First-principles data

Tricarbonyl(trimethylenemethane)ruthenium adsorbed on a full inhibitor layer of butyl(dimethylamino)dimethylsilane (bound by SiMe2(nBu)(NMe2) → SiC8H20N* + ½ H2; 1.3 per nm²) on bare Cu(111) (1.48 nm² cell) was studied in transition-state theory on optB88-vdW//r2SCAN+rVV10 (remark: not checked against measurements; with estimated vibrations), where its molecular desorption activation energy from the local Arrhenius slope at 250 °C equals 0.73 eV, its base-10 logarithm of the rate constant for desorption of the intact molecule in s⁻¹ at 150 °C equals 8.9, its base-10 logarithm of the rate constant for desorption of the intact molecule in s⁻¹ at 250 °C equals 10.5 and its base-10 logarithm of the rate constant for desorption of the intact molecule in s⁻¹ at 350 °C equals 11.6.
Within r2SCAN+rVV10, the reaction Ru(acac)3 → C15H20O6Ru* + H* (by C-H scission; Ru(acac)3 = tris(acetylacetonato)ruthenium) at a full inhibitor layer of acetic acid (bound by AcOH → C2H3O2* + ½ H2; 7.6 per nm²), less one molecule per cell, on bare Ru(0001) (1.57 nm² cell) is found to have a qB(reacting Ru, TS) from Bader charge analysis of 0.11 e, a qB(reacting C, TS) from Bader charge analysis of -0.14 e and a qB(reacting H, TS) from Bader charge analysis of 0.03 e.